Simulation summary

compound, symmetry, system, theory, remark, result
polar orthorhombic (Pca21) ZrO2 with Ho on 12.5% of the cation sites and compensating vacancies on 3.12% of the O sites, -, "stress-free, one quasi-random Zr28Ho4O62 cell", PBEsol, not checked against measurements; a more distorted form of the stress-free polar phase is lower, cell length a 5.270 Å; b 5.090 Å; unit-cell parameter c 5.139 Å
germanium (100) surface in the 2×1 reconstruction with one bromine atom at each end of every dimer, -, "etch step (*Ge)2(*GeBr)GeBr + HF(g) → (*Ge)2(*GeBr)GeF + HBr(g) (HF replacing Br), 1.28 nm² cell", transition-state theory on HSE06-D3(BJ)//r²SCAN+rVV10 with a CCSD(T) cluster correction, r2SCAN+rVV10 missed its lab check on barriers, log10(r/s⁻¹) for barrier crossing per vacant site from the gas at 1 Torr and 25 °C -17.6; log10(r/s⁻¹) for barrier crossing per vacant site from the gas at 1 Torr and 250 °C -8.8; log10(r/s⁻¹) for barrier crossing per vacant site from the gas at 1 Torr and 600 °C -3.9; log10(k/s⁻¹) for barrier crossing from the adsorbed state at 25 °C -9.8
cubic Cu, "Fm-3m, #225", "solute Pd on the (111) surface, unreconstructed, with the B step (close-packed, with a triangular microfacet), on the vicinal (332) surface with terraces 11.7 Å wide, one Pd per 7.6 Å of step, with Pd in place of a step-edge Cu atom", PBEsol, -, vertical position with respect to the bulk-terminated step edge (positive upward) -0.02 Å; lateral offset from the unrelaxed step edge toward the lower terrace -0.02 Å; minimum Pd-Cu distance 2.53 Å
"hydroxylated β-Ga2O3(010), with 5.8 terminal OH and 5.8 bridging OH per nm²", -, "C atom (in C6H18N3Ti; bonded to 3 H and N; one of 6 alike) of the adsorbed product of the step O-H* + Ti(NMe2)4 → O-Ti(NMe2)3* + HNMe2, coverage 0.73 per nm²", r²SCAN ΔSCF on r²SCAN+rVV10 geometries, not checked against measurements; the product may have lower forms, "ΔBE(C 1s) referenced to C with 3 H neighbors and one N neighbor in gaseous Ti(NMe2)4, 8-atom average -0.31 eV; initial-state part of the C 1s shift (relative to C bonded to 3 H and N in gaseous Ti(NMe2)4, a mean over 8 such atoms) 0.55 eV; final-state (screening) part of the C 1s shift (relative to C bonded to 3 H and N in gaseous Ti(NMe2)4, a mean over 8 such atoms) -0.86 eV"
"ZrO2:(Sr,Ta) in the polar Pca2₁ phase, on 3.12% and 6.25% of cation sites respectively", -, "stress-free, one quasi-random Zr29Ta2SrO64 cell, uniform polarization reversal with the polar and spacer layers swapping roles", PBEsol, not checked against measurements, "polarisation switching barrier 38.3 meV per formula unit; energy of the switched state relative to the initial state, with the dopant sites unchanged 0.2 meV per formula unit; half of the polarisation reversal 2P_s along the c-axis 54.2 μC cm⁻²"
"oxygen interstitial defect in a-In-Ga-O, In/Ga = 3/1", -, "at a site where it rests at charge 0 as a peroxide ion, with O bonded to In at 2.11 Å, In at 2.13 Å, and O bonded to In at 2.12 Å, Ga at 2.14 Å", HSE06, "a learned potential made the glass; not checked against measurements, and a related check on crystals missed; the RPA puts such levels lower in energy; one site in one model; includes a lasting rearrangement of the glass", (0/2-) defect level below the bottom of the conduction band 0.82 eV
zinc-blende GaAs, F-43m, "Ir on Ga's site, net spin 1 μB at charge +1 and 2 μB at charge 0", HISS, the spin is unsure; such values missed their lab check, "E(q = +1, Req of q = 0) − E(q = +1, Req of q = +1) 0.17 eV; electron–phonon coupling strength (Huang–Rhys factor) in charge state +1, from the geometry of charge state 0 11; effective vibrational energy ħΩ of the charge +1 state along the +1/0 configuration coordinate 14 meV; E(q = 0, Req of q = +1) − E(q = 0, Req of q = 0) 0.17 eV; electron–phonon coupling strength (Huang–Rhys factor) in charge state 0, from the geometry of charge state +1 11; effective vibrational energy ħΩ of the charge 0 state along the +1/0 configuration coordinate 14 meV"
threefold-coordinated N with a dangling bond (bonded to three Ga) near the HfO2/GaN(0001) interface, -, "1.2 Å into the GaN from interface 2, the N face, (000-1), of GaN against HfO2, total charge 0, reaction: N• + H2 → N-H + H", r2SCAN, "one path at one site in one model; the released atom ends up bonded, not free; not checked against measurements", "IS energy referenced to the separated reactants, neutral dangling bond and gas-phase H2 0.91 eV; apparent reaction barrier measured from the isolated neutral dangling bond and gaseous H2 1.15 eV"